Computed values

Compound & System & Method & Remark & Molecular adsorption energy (negative if bound) [eV] \\
\hline
β-Si3N4(0001) with 6.0 OH and 6.0 NH per nm², carrying the product of O-H* + Mo(NtBu)2(NMe2)2 → O-Mo(NtBu)2(NMe2)* + HNMe2 & H2 adsorbed, lateral cell area: 1.50 nm² & optB88-vdW//r2SCAN+rVV10 & not checked against measurements; the precursor's own reaction is doubtful; the slab has a lower form & -0.10 \\
bare TiN(100) & bis(ethylcyclopentadienyl)ruthenium adsorbed on a full inhibitor layer of phenylphosphonic acid (bound by PhPO3H2 → PC6H6O3* + ½ H2; 4.5 per nm²), less one molecule per cell,, 1.78 nm² cell & rev-vdW-DF2//r2SCAN+rVV10 & not checked against measurements & -0.62 \\
amorphous SiO2 with 4.1×10¹⁴ OH/cm² & tetrakis(dimethylamido)hafnium adsorbed on a full inhibitor layer of octylphosphonic acid (bound by OctPO3H2 + OH* → PC8H18O3* + H2O; 4.1 per nm²), lateral cell area: 1.45 nm² & HSE06-D3(BJ)//r2SCAN+rVV10 & not checked against measurements; one patch of a glass that a learned potential made; the slab has a lower form & -0.73 \\
hydroxylated hexagonal La2O3(0001), with 10.0 OH per nm² & tetrakis(dimethylamido)hafnium adsorbed, 1.20 nm² cell & HSE06-D3(BJ)//r2SCAN+rVV10 & not checked against measurements; includes a rearrangement of the surface; the slab has a lower form; the surface has many forms, and lower ones may exist & -2.25 \\